DFT results

Task: estimate the r²SCAN on r²SCAN+rVV10 geometries result for reacted RuO4 (turned into CH3O4Ru (with CH3 from the slab, on Si)) on amorphous SiO2 with 2.1 OSiMe3 and 2.1 OH per nm² (adsorbed at a surface density of 0.69 × 10¹⁴ per cm²) (remark: one small patch, and a learned potential made the glass; the surface is metastable, as it has a lower form; other products may be lower).
Answer: E_vac(with adsorbate) − E_vac(without adsorbate) 0.40 eV